DFT results

With r²SCAN shifted to the HSE06 gap, we obtain for monoclinic Li2YReN4 (C2, No. 5) a refractive index nb at 589 nm of 2.42, a principal refractive index at 589 nm (18° from a) of 2.45 and a principal index of refraction at λ = 589 nm with vibration direction 58° from c of 2.51. With r²SCAN+U shifted to the HSE06 gap, we obtain for monoclinic BeNiGe2O6 (C2/c, No. 15) a principal refractive index at 589 nm (13° from a) of 1.80, a principal index of refraction at λ = 589 nm with vibration direction 35° from c of 1.81 and a refractive index nb at 589 nm of 1.83. With r²SCAN+U shifted to the HSE06 gap, we obtain for monoclinic NaUI6 (C2, No. 5) a principal refractive index at 589 nm (41° from a) of 2.01, a refractive index nb at 589 nm of 2.20 and a principal index of refraction at λ = 589 nm with vibration direction 21° from c of 2.42. Calculations on monoclinic Bi4SeS5 (C2/m, No. 12) with r²SCAN+rVV10 shifted to the HSE06 gap yield a refractive index nb at 589 nm of 4.55, a principal index of refraction at λ = 589 nm with vibration direction 36° from c of 4.18 and a principal refractive index at 589 nm (20° from a) of 4.56. Calculations on trigonal SrNiCoF6 (P-31c, No. 163) with r²SCAN+U shifted to the HSE06 gap yield a refractive index for 589 nm light polarised normal to the c axis of 1.49 and a refractive index at 589 nm for light polarized along c of 1.48. With r²SCAN shifted to the HSE06 gap, we obtain for trigonal CeCuSbH (P3m1, No. 156) a refractive index for 589 nm light polarised normal to the c axis of 4.95 and a refractive index at 589 nm for light polarized along c of 4.61. Calculations on monoclinic Na2NiOsO6 (P21/c, No. 14) with r²SCAN+U shifted to the HSE06 gap yield a principal refractive index at 589 nm (54° from a) of 3.55, a principal index of refraction at λ = 589 nm with vibration direction 19° from c of 3.60 and a refractive index nb at 589 nm of 3.62. With r²SCAN shifted to the HSE06 gap, we obtain for Ba3HfTa4O15 (Pc) a refractive index at 589 nm for light polarized along c of 2.12, a refractive index nb at 589 nm of 2.12 and a refractive index for 589 nm light polarised parallel to the a-axis of 2.15. Calculations on monoclinic SrPuF5 (C2/c, No. 15) with r²SCAN shifted to the HSE06 gap yield a refractive index nb at 589 nm of 1.57, a principal index of refraction at λ = 589 nm with vibration direction 27° from c of 1.58 and a principal refractive index at 589 nm (29° from a) of 1.59. With r²SCAN shifted to the HSE06 gap, we obtain for orthorhombic CsTl2TaO4 (Imm2, No. 44) a refractive index for 589 nm light polarised parallel to the a-axis of 2.01, a refractive index nb at 589 nm of 2.03 and a refractive index at 589 nm for light polarized along c of 1.98. Calculations on trigonal Fr2NaCrH6 (P-3m1, No. 164) with r²SCAN shifted to the HSE06 gap yield a refractive index for 589 nm light polarised normal to the c axis of 1.73 and a refractive index at 589 nm for light polarized along c of 1.72. With r²SCAN shifted to the HSE06 gap, we obtain for MgP2 (P43212) a refractive index for 589 nm light polarised normal to the c axis of 2.97 and a refractive index at 589 nm for light polarized along c of 2.77. Calculations on triclinic C6H9ClN4O5 (P-1, No. 2) with r²SCAN+rVV10 shifted to the HSE06 gap yield a refractive index n at 33° from [010] (λ = 589 nm) of 1.54, a principal index of refraction at λ = 589 nm with vibration direction 37° from c of 1.79 and a principal refractive index at 589 nm (50° from a) of 1.88. Calculations on triclinic NaTlHg2Cl8 (P-1, No. 2) with r²SCAN+rVV10 shifted to the HSE06 gap yield a refractive index n at 38° from [010] (λ = 589 nm) of 1.91, a principal refractive index at 589 nm (45° from a) of 2.04 and a principal index of refraction at λ = 589 nm with vibration direction 43° from c of 2.11. Calculations on monoclinic BiZnO2F (P21/m, No. 11) with r²SCAN+rVV10 shifted to the HSE06 gap yield a principal refractive index at 589 nm (24° from a) of 2.00, a refractive index nb at 589 nm of 2.11 and a principal index of refraction at λ = 589 nm with vibration direction 22° from c of 2.14. Calculations on hexagonal SrF2 (strontium difluoride) (P-62m, No. 189) with r²SCAN shifted to the HSE06 gap yield a refractive index for 589 nm light polarised normal to the c axis of 1.52 and a refractive index at 589 nm for light polarized along c of 1.51. Experimentally, SrF2 (Fm-3m) has a refractive index of 1.429 (at 2000 nm) and a refractive index of 1.44.